DFT results

At the DFT (r2SCAN) level, trigonal LaF (lanthanum fluoride) [No. 150] shows a formation enthalpy of -2.97 eV atom⁻¹. At the r²SCAN+rVV10 level, monoclinic ZrTa2O7 (zirconium tantalum oxide) [No. 14] shows a formation enthalpy of -3.33 eV atom⁻¹. According to HSEsol, monoclinic LiAg2F6 (lithium silver fluoride) [No. 7] has a formation enthalpy of -1.47 eV atom⁻¹. According to r²SCAN+rVV10, triclinic Bi2SO5 [No. 2] has a formation enthalpy of -1.48 eV atom⁻¹. According to DFT (r2SCAN), CrIrSi2 [Pnma] has a formation enthalpy of -0.39 eV atom⁻¹. According to hybrid DFT (HSE06), rhombohedral Ca4V3O7 (calcium vanadium oxide) [No. 148] has a formation enthalpy of -2.75 eV atom⁻¹. According to r²SCAN+rVV10, orthorhombic Sc2Te2Se [No. 71] has a formation enthalpy of -1.57 eV atom⁻¹. At the DFT (r2SCAN) level, FrWCl7 [P-1] shows a formation enthalpy of -1.28 eV atom⁻¹. At the DFT (r2SCAN) level, tetragonal CoPt4Be3 intermetallic [No. 139] shows a formation enthalpy of -0.53 eV atom⁻¹. According to DFT (r2SCAN), tetragonal Tb13Cr3Ge2Te12 [No. 99] has a formation enthalpy of -1.29 eV atom⁻¹. According to DFT (r2SCAN), orthorhombic RaMn2N2 (radium manganese nitride) [No. 62] has a formation enthalpy of -0.59 eV atom⁻¹. At the r²SCAN+rVV10 level, Bi2SiS5 [P21/c] shows a formation enthalpy of -0.51 eV atom⁻¹.